Simulation summary

## the product complex of the gas-phase ligand exchange ZrF4 + GeH4 → ZrHF3 + GeH3F, singlet
ωB97X-D3(BJ) results
entropy with respect to the infinitely separated reactants (298 K, 1 bar): -110.6 J/(mol K)
total Hirshfeld charge of the reactant 1 fragment: -0.18 e

## β-ZrF<sub>4</sub>(100) with one extra ZrF<sub>4</sub> unit, reaction Zr(CF3COO)* + F* + CF3COOH(g) → Zr(CF3COO)2* + HF(g) at the added Zr atom (originally bonded to 6 F), cell area 1.54 nm²
r2SCAN+rVV10 results
remark: not checked against measurements
ΔE<sub>uptake</sub> of the ligand: -0.57 eV

## bare Al(111), band of the symmetric C-H stretch of CH3 bonded to Si (2 modes per cell) at the reacting site after the step SiMe3* → SiMe2* + Me* (earlier: SiMe3(NMe2) dissociates at its bond to NMe2), 1.1 nm² cell
DFT-PBEsol results
remark: not checked against measurements; the product may have lower forms
per-cell infrared absorption intensity for light polarized normal to the surface: 7.7 km/mol

## theta-aluminium oxide, nitrogen-nitrogen pair (N<sub>O</sub>–N<sub>O</sub>), most stable geometry for each charge state
DFT-HSE06 results
remark: its two charges lie on unlike sites or axes; not checked against measurements
(+2/0) charge transition level above the VBM at -1.5% hydrostatic volume change: 1.519 eV
(+2/0) charge transition level above the VBM at +1.5% hydrostatic volume change: 1.581 eV
CTL (+2/0) referenced to the valence band edge, -2% in-plane biaxial strain on (001): 1.728 eV
CTL (+2/0) referenced to the valence band edge, +2% in-plane biaxial strain on (001): 1.402 eV
thermodynamic transition level ε(+2/0) relative to the valence band maximum, uniaxial stress along [100] giving -1% strain: 1.640 eV
thermodynamic transition level ε(+2/0) relative to the valence band maximum, uniaxial stress along [100] giving +1% strain: 1.460 eV

## indium gallium oxide (amorphous, 1 In per 2 Ga), Ga atom (neighbours O at 1.85, 1.89 and 1.94 Å; H at 1.56 Å; nearest metal In at 3.02 Å; 1.56 Å from the defect) at an O vacancy holding one H (charge +1; as H on metal; the missing O was bonded to 3 Ga; nearest metals Ga at 1.6 Å, Ga at 2.8 Å, Ga at 2.9 Å, In at 3.1 Å and Ga at 3.5 Å)
HSE06 ΔSCF on r2SCAN geometries results
remark: not checked against measurements; a learned potential made the glass; without the cell's charged background, about 0.2 eV higher per unit of positive charge
Ga 2p XPS binding energy shift vs. the mean over Ga atoms in the defect-free film: -0.10 eV

## indium zinc oxide (amorphous, 2 In per 1 Zn), In atom (with a share of the trapped electrons; neighbours O at 2.07, 2.11 and 2.15 Å; nearest metal In at 2.94 Å; 3.76 Å from the defect) at an O vacancy holding one H (charge -1; as H on metal; the missing O was bonded to 3 In and 1 Zn; nearest metals In at 1.8 Å, In at 2.3 Å, Zn at 2.7 Å, In at 3.7 Å and In at 3.8 Å)
HSE06 ΔSCF on r2SCAN geometries results
remark: not checked against measurements; a learned potential made the glass; it may ionize in a larger cell; metals trap two of the electrons, and in HSE06 such forms are almost never as stable as charge +1; without the cell's charged background, about 0.2 eV higher per unit of positive charge
In 3d XPS binding energy shift vs. the mean over In atoms in the defect-free film: -0.69 eV

## Co_Ni substitutional defect at the Σ5 (310)[001] symmetric tilt GB in NiSi<sub>2</sub> (fluorite), replacing Ni at the most open boundary site, coverage of one solute atom per 0.92 nm²
DFT-r2SCAN results
remark: not checked against measurements
segregation energy from substitutional solution in the NiSi<sub>2</sub> bulk (negative when the solute is bound): 0.54 eV

## indium gallium zinc oxide, recoil event initiated on the oxygen sublattice, layered, ordered Ga/Zn sites, lattice constants b < a < c, 1 Ga + 3 In neighbours, 182 atoms, T = 0 K, PKA direction [1 -0.25 -0.31], 65° from the nearest bond direction, impact parameter 0.7 Å on the O atom 4.5 Å along the path
r2SCAN molecular dynamics results
remark: not checked against measurements; may depend on the k-points and the cell's size
stored defect energy after relaxation (13.1 eV PKA): 6.21 eV
stored defect energy after relaxation (14.3 eV PKA): 6.21 eV

## CaO in the rock-salt structure with Be occupying 1 of the 16 Ca sites in the cell, unstressed R3m structure, pseudo-cubic axes ordered a ≤ b ≤ c
PBEsol on r2SCAN+rVV10 geometries results
remark: not checked against measurements
site-averaged aa component of the Ca Born effective charge tensor: 2.34 e
mean Born effective charge Z*<sub>bb</sub> of Ca: 2.34 e
mean Born effective charge Z*<sub>cc</sub> of Ca: 2.34 e
site-averaged aa component of the Be Born effective charge tensor: 1.76 e
mean Born effective charge Z*<sub>bb</sub> of Be: 1.76 e
mean Born effective charge Z*<sub>cc</sub> of Be: 1.76 e

## aqueous-phase rupture of the Si-H bond of Si(OSiH<sub>3</sub>)(SiH<sub>3</sub>)<sub>2</sub>-H (Si native oxide cluster) by OH⁻ accompanied by N(CH<sub>3</sub>)<sub>4</sub>⁺, 3 additional explicit water molecules, 1 M preassociated etchant, associative pathway
PBE0-D3(BJ)/SMD//B3LYP-D4 results
remark: this method missed its lab check; rough, as its top isn't a saddle
ΔG‡(25 °C, largest rise from reactants or any earlier minimum): 35.8 kJ/mol
log10 of the Eyring rate constant per bond (s⁻¹) at 25 °C and 1 M preassociated etchant: 6.5

## (0001) surface of β-Si<sub>3</sub>N<sub>4</sub> terminated by F (6.0 nm⁻²) and NH (6.0 nm⁻²), etch step (*N)SiF3 + HF(g) → *NH + SiF4(g) (HF breaking the last Si-N back bond; once the site has reacted with 2 HF), in-plane cell area of 1.50 nm²
HSE06-D3(BJ)//r2SCAN+rVV10 results
remark: not checked against measurements
adsorption energy ΔE<sub>ads</sub> of the unreacted species (more negative = more strongly bound): -0.29 eV
ΣE(isolated products) − ΣE(isolated reactants): -0.72 eV
ΔE<sub>rxn</sub> from isolated reactants to adsorbed products (before desorption): -0.99 eV
desorption energy E<sub>des</sub> of the volatile product: 0.27 eV

## amorphous In-Ga-Zn oxide (In:Ga:Zn = 5:1:6), O atom (bonded to 1 In and 3 Zn at 1.95 to 2.29 Å), defect-free, quenched sample 5
r2SCAN with semicore states results
remark: such values missed their lab check; a learned potential made the glass
C_Q (e²qQ/h) of ¹⁷O: 3.83 MHz

## non-polar orthorhombic (Pbcn) Hf0.5Zr0.5O2 with N on 1.56% of the anion sites and F on 1.56% of the anion sites, 0 GPa, Hf<sub>16</sub>Zr<sub>16</sub>O<sub>62</sub>NF quasirandom supercell, single configuration
HSE06 on r2SCAN+rVV10 geometries results
remark: not checked against measurements
energy relative to the polar o-phase (Pca2_1): 29.9 meV per formula unit

## gaseous MnCp(CO)2(PH3), name: dicarbonyl(cyclopentadienyl)(phosphine)manganese
ωB97X-D3(BJ) results
zero-point energy: 3.610 eV

## amorphous phase of In-Ga-Zn-O with 1:1:4 cation stoichiometry, Zn atom (bonded to 4 O at 1.90 to 2.09 Å), undefected host, quenched structure no. 5
LAK on r2SCAN geometries results
remark: such values missed their lab check; a learned potential made the glass
⁶⁷Zn NMR quadrupolar coupling parameter C_Q: 42.8 MHz

## 2×1-reconstructed Si<sub>0.5</sub>Ge<sub>0.5</sub>(100) surface, one Cl per dimer atom, etch step Cl(g) → Cl (on its neighbour Si), with the surface's Ge-Si parted (the first reaction of Cl• near the Ge-Si dimer bond of (*Si)2(*SiCl)GeCl), near the site: one Si atom starts bonded to Cl at 2.04, Ge at 2.38, Ge at 2.39, Ge at 2.46 Å, 1.22 nm² cell
RPBE//r2SCAN+rVV10 results
remark: not checked against measurements; a structure isn't fully relaxed; its electronic state is in doubt; one random arrangement of the alloy; without the halogen atom's spin-orbit coupling
product energy with respect to the separated reactants: -1.13 eV

## oxygen interstitial (O_i) in amorphous In-Zn oxide with In:Zn = 1:3
HISS results
remark: a learned potential made the glass; not checked against measurements, and a related check on crystals missed
SD of the (0/-2) CTL over sites: 0.14 eV
standard deviation of ε(0/-2) − E<sub>VBM</sub> across sites: 0.16 eV

## layered hexagonal (held flat) ZnS with Ca on 33.3% of the cation sites, stress-free, one quasi-random Zn32Ca16S48 cell
HSE06 on r2SCAN+rVV10 geometries results
remark: not checked against measurements
energy relative to the wurtzite phase: 144.1 meV per formula unit

## zincblende gallium(III) arsenide [#216], boron-vacancy pair (B<sub>Ga</sub>–Vac<sub>As</sub>), charge +3, C3v symmetry, atom: the defect's B, with 3 As as neighbours
DFT-r2SCAN results
Einstein frequency along the stiffest axis (all other atoms fixed): 593 cm⁻¹
Einstein wavenumber along the intermediate principal axis (all other atoms fixed): 593 cm⁻¹
Einstein wavenumber along the softest principal axis (all other atoms fixed): 367 cm⁻¹

## CF<sub>2</sub>/fluorinated rutile-GeO<sub>2</sub>(110) (F_t 5.6 nm⁻², F_br 5.6 nm⁻²), adsorbed as the whole molecule, 0.93 per square nanometre
r2SCAN+rVV10 results
remark: at best metastable, as a reacted form is lower in r2SCAN+rVV10
sum of the net atomic Bader charges over the adsorbate: 0.04 e
adsorbate-induced shift of the vacuum level: -0.23 eV

## amorphous phase of In-Ga-Zn-O with 1:2:1 cation stoichiometry, Ga atom (bonded to 4 O; 3.01 Å from the defect) at an O vacancy holding one H (charge +1; as H on metal; the missing O was bonded to 2 Ga and 1 Zn; nearest metals Ga at 1.7 Å, Zn at 2.2 Å, Ga at 2.9 Å, Ga at 3.0 Å and Zn at 3.3 Å)
HSE06 on r2SCAN geometries results
remark: such values missed their lab check; a learned potential made the glass; includes a lasting rearrangement of the glass
nuclear quadrupole coupling constant C_Q of ⁷¹Ga: -21.4 MHz

## amorphous Ga2O3, O atom (neighbours Ga at 1.91 Å (which has 4 O), Ga at 1.93 Å (5 O), Ga at 2.24 Å (5 O), Ga at 2.27 Å (5 O); 1.55 Å from the defect) at an O vacancy (charge +2; the missing O was bonded to 3 Ga; nearest metals Ga at 1.7 Å, Ga at 2.0 Å, Ga at 2.8 Å, Ga at 3.3 Å and Ga at 3.3 Å)
r2SCAN ΔSCF results
remark: not checked against measurements; a learned potential made the glass; includes a lasting rearrangement of the glass; without the cell's charged background, about 0.2 eV higher per unit of positive charge
O 1s XPS binding energy shift vs. the mean over O atoms in the defect-free film: 0.11 eV

## 3C-gallium(III) phosphide, magnesium-vacancy pair (Mg<sub>Ga</sub>–Vac<sub>P</sub>), charge +2, atom: P with 3 Ga at 2.32 to 2.36 Å and 1 Mg at 2.41 Å, 2.4 Å from the defect
PBEsol ΔSCF on r2SCAN geometries results
remark: such values missed their lab check, which had only other elements; one k-point can split like atoms by about 0.3 eV
P 2p core-electron binding energy shift (ΔCEBE) relative to the pristine lattice: 0.02 eV

## clean Ru(0001), ordered monolayer of the carboxylic acid C12H25NO2 (R-COOH → RCOO* + ½ H2, R = 11-aminoundecyl), grafting density 4.54 molecules/nm², 2 per simulation cell
r2SCAN+rVV10 on rev-vdW-DF2 geometries results
remark: not checked against measurements
reaction energy per molecule relative to the uncoated surface and gas-phase molecules (negative = favorable): -2.47 eV
substrate workfunction (WF) before SAM deposition: 5.16 eV

## wurtzite CdS, space group P6₃mc (No. 186), doped with Cl at 1.39% of the S sites (2.8×10^20 cm^-3), neutral dopant repeated periodically, cell clamped at the dopant-free r2SCAN+rVV10 lattice, SO coupling ignored
TASK on r2SCAN geometries results
remark: not checked against measurements
folding-corrected band slope dE/dk at the Fermi surface relative to the undoped band's: 0.99
fraction of spectral weight remaining in the unfolded band at the Fermi surface (FS): 98 %
Cl character of the band at the Fermi surface: 0.6 %
replaced-atom character of the undoped band at the Fermi surface: 0.6 %

## CH<sub>3</sub>CH<sub>2</sub>I* dissociation to CH<sub>3</sub>CHI* + H* on I/Mo(110) with 5.3 I atoms/nm², A = 1.12 nm²
r2SCAN+rVV10//rev-vdW-DF2 results
remark: the same calculation in rev-vdW-DF2 missed its lab check on clean surfaces' barriers; the layer rearranges into a higher form than its reference, and a lower one may exist; the barrier may be too high, as the path starts above the reactants' lowest state
reverse barrier height, E<sub>b</sub>,rev, from products at infinite separation on the surface: 0.78 eV

## indium gallium oxide (amorphous, 1 In per 5 Ga), Ga atom (bonded to 4 O at 1.82 to 1.89 Å) (the highest in coupling of 5 such), undefected host, quenched structure no. 6
r2SCAN with semicore states results
remark: such values missed their lab check; a learned potential made the glass
nuclear quadrupole coupling constant C_Q of ⁷¹Ga: 12.2 MHz

## ordered Ge<sub>0.25</sub>Si<sub>0.75</sub> [#115], substitutional molybdenum impurity at the germanium site, ordered alloy
DFT-HSE06 results
remark: this method missed its lab check
only stable charge state q: 0.00 e

## A-lanthanum(III) oxide, silicon-yttrium pair (Si<sub>La</sub>–Y<sub>La</sub>), charge 0, spin 1/2, about Cs symmetry, nucleus: La with 7 O at 2.39 to 2.88 Å, 3.69 Å from the atom with the most spin, mean of 2 alike
DD-PBE0 on HSE06 geometries results
remark: this charge is never the stable one; the isotropic part lacks core polarization
A<sub>iso</sub>(¹³⁹La): 26.7 MHz
anisotropic HF constant b of ¹³⁹La (defined by A∥ = a + 2b): 9.90 MHz

## bare CoSi<sub>2</sub>(111) slab whose topmost trilayer is Si–Co–Si, C atom (bonded to 3 H and N; one of 6 alike) of intact adsorbed SiH(NMe2)3, θ = 0.91 nm⁻²
r2SCAN ΔSCF on r2SCAN+rVV10 geometries results
remark: not checked against measurements; at best metastable, as a reacted form is lower; the hole is probably overscreened in this small cell
ΔBE(C 1s) vs. C bonded to 3 H and N in SiH(NMe2)3(g) (adsorbate-free surface work function added): 0.27 eV

## amorphous Ga-Zn oxide (Ga:Zn = 1:2), O atom (bonded to 3 Ga; 2.83 Å from the defect) at interstitial H (charge -1; as H on metal; nearest metals Zn at 1.7 Å, Ga at 1.7 Å, Zn at 2.7 Å, Zn at 3.0 Å and Zn at 3.1 Å)
LAK on r2SCAN geometries results
remark: such values missed their lab check; a learned potential made the glass; usually not the lowest form at this charge
C_Q (e²qQ/h) of ¹⁷O: 4.15 MHz

## Hf(NH<sub>2</sub>)F<sub>3</sub>···NH<sub>3</sub> precursor complex on the gas-phase protolysis pathway to Hf(NH<sub>2</sub>)<sub>2</sub>F<sub>2</sub> + HF, in the singlet electronic state
ωB97X-D3(BJ) results
entropy with respect to the infinitely separated reactants (298 K, 1 bar): -146.3 J/(mol K)
total Hirshfeld charge of the reactant 1 fragment: -0.27 e